DFT results

When a neutral Hf antisite on the Pd site (site 2 of 5) in HfPd14Ag [#123] (32-atom cell, chemical potentials of the pure elements) is calculated with r2SCAN-L (remark: doubtful: it includes the strain energy of another functional's geometry), the ΔE_f is -2.96 eV.

We ran HSE06 on a Cd-on-Ga substitution in AuCu2GaTe4 [#121] (1 in every 4 substituted) and found that its average DOS within approximately ±0.4 eV of the Fermi level is 0.480 states/eV per atom.

When CaRhPtGa2 [#129] is calculated with GGA-PBEsol (remark: without LO-TO splitting), the top zone-centre optical mode is 257 cm^-1.

We ran PET-OMAD-S (machine-learned potential) on Ti3AgTe6 [R-3] and found that its cell volume per atom is 25.2 A^3/atom.